According to PET-OMat-S (machine-learned potential), the Ta-Co compound TaCo3 in Pm-3m (on the lattice of FeCo3) has a shear modulus (Hill average) of 164.2 GPa, a Young's modulus (Hill average) of 426.1 GPa, an elastic constant C11 of 489.9 GPa, an elastic constant C12 of 280.9 GPa, an elastic constant C44 of 222.3 GPa and a Poisson's ratio (Hill average) of 0.297. Experimentally, Ge (Fd-3m) has a shear modulus of 52 GPa (300 K, sqrt(C44(C11-C12)/2) from single-crystal constants), a Young's modulus of 131.1 GPa (298 K), a Poisson's ratio of 0.28 and a longitudinal speed of sound of 5400 m/s, or 5.4 km/s (low frequency). Experimentally, Ge (diamond, Fd-3m) has a Knoop hardness of 800 kgf/mm² (298 K). At the PET-MAD-S 1.6 (machine-learned potential) level, Ge-IV shows a shear modulus (Hill average) of 41.46 GPa, a Young's modulus (Hill average) of 101.2 GPa, an energy relative to the lonsdaleite structure of 149.2 meV/atom, a Poisson's ratio (Hill average) of 0.220, a Vickers hardness (empirical estimate) of 6.260 GPa and a longitudinal speed of sound in a polycrystal of 4.505 km/s. According to PET-OMAD-S (machine-learned potential), the Ir-Rh-Al compound IrRh2Al3 in Cmmm has a shear modulus (Hill average) of 104.9 GPa, a Young's modulus (Hill average) of 268.5 GPa, a Poisson's ratio (Hill average) of 0.280, a longitudinal speed of sound in a polycrystal of 5.840 km/s, a transverse speed of sound in a polycrystal of 3.230 km/s and an elastic Debye temperature of 453.6 K. At the PET-OMat-S (machine-learned potential) level, InB5Al2N8 in I-4m2 shows a shear modulus (Hill average) of 130.2 GPa, a Young's modulus (Hill average) of 331.2 GPa, an elastic constant C11 of 412.5 GPa, an elastic constant C12 of 134.1 GPa, an elastic constant C13 of 155.3 GPa and an elastic constant C33 of 471.3 GPa. At the PET-OMat-S+D3(BJ) (machine-learned potential) level, InTe in P63/mmc (at 2 GPa) shows a shear modulus (Hill average) of 10.03 GPa, a Young's modulus (Hill average) of 27.50 GPa, an elastic constant C11 of 56.01 GPa, an elastic constant C12 of 25.96 GPa, an elastic constant C13 of 22.06 GPa and an elastic constant C33 of 66.29 GPa. At the PET-MAD-S 1.6 (machine-learned potential) level, titanium platinum silicide (TiPt3Si4) in Pm shows a shear modulus (Hill average) of 62.76 GPa, a Young's modulus (Hill average) of 165.5 GPa, a Poisson's ratio (Hill average) of 0.319, a longitudinal speed of sound in a polycrystal of 4.814 km/s, a transverse speed of sound in a polycrystal of 2.484 km/s and an elastic Debye temperature of 334.2 K. At the Tersoff (force field) level, Ge7Si3 in R3m shows a shear modulus (Hill average) of 56.82 GPa, a Young's modulus (Hill average) of 138.4 GPa, an elastic constant C11 of 165.2 GPa, an elastic constant C12 of 44.45 GPa, an elastic constant C13 of 36.30 GPa and an elastic constant C33 of 172.5 GPa. At the MACE-MPA-0 (machine-learned potential) level, Hf4MoN5 in R-3m shows a shear modulus (Hill average) of 111.6 GPa, a Young's modulus (Hill average) of 294.3 GPa, an elastic constant C11 of 420.3 GPa, an elastic constant C12 of 201.5 GPa, an elastic constant C13 of 207.5 GPa and an elastic constant C33 of 367.6 GPa.